Compound, System, Theory, Remark, VBM relative to the vacuum level above [eV], CBM vs. vacuum (top surface) [eV]
6-layer stack of BN in Ab Bc Ca Bc Ab Bc stacking, "stacking notation starts at the bottom, capitals mark anions", optB86b-vdW, not checked against measurements, -5.869, -1.758